DFT results

TlTe$_2$ [Pnnm, no. 58] by r2SCAN+rVV10 => crystal density 6.74 g cm⁻³, atomisation energy per atom 2.53 eV per atom, Fermi-level density of states 0.411 per eV per atom
Mg$_2$Sc$_2$O$_5$ [Pbam, no. 55], point defect H$_{\mathrm{i}}$ by r2SCAN, against HSE06's band edges (remark: with a trapped carrier that spread in a larger cell) => donor depth below E$_c$ 0.22 eV, acceptor level above the VBM 3.73 eV, depth of the deepest CTL from the closest band edge 0.22 eV
NiCu$_2$Sn$_4$ [C2/m, no. 12] by r2SCAN => average volume per atom 18.9 Å³/atom
Sr$_5$V$_3$O$_{13}$ [P6$_3$/m, no. 176] by r2SCAN => net magnetization 0.00 μB per atom